We ran rev-vdW-DF2 on subsurface interstitial B under the Ni-terminated δ-Ni2Si(100) surface (axes b < a < c, 1.9 B atoms/nm², most stable site 2.15 to 4.3 Å deep) (remark: a host atom moved far off its site; metastable, as a structure with a displaced host atom lies lower) and found that its height of B above the clean surface's top atoms is -4.23 Å, its distance from B to the nearest Ni is 1.99 Å, its distance from B to the nearest Si is 2.11 Å and its Bader charge of B is -0.44 e.